Computed values

Crystal & Case & Method & Remark & Smallest bonded Cu–Cu distance [Å] & Longest Cu-Cu bond distance [Å] & Bond length between surface Cu and adsorbate Zn [Å] \\
\hline
pristine copper (111) substrate & surface Cu atom (bonded to 9 Cu, and to Zn of the adsorbate; level with the adsorbate-free surface's top heavy atom; one of 3 alike) beside the adsorbed product of the step ZnEt* → Zn* + Et* (earlier: ZnEt2 dissociates at its bond to Et), coverage 1.14 per nm² & r²SCAN+rVV10 & the product may have lower forms & 2.48 & 2.57 & 2.43 \\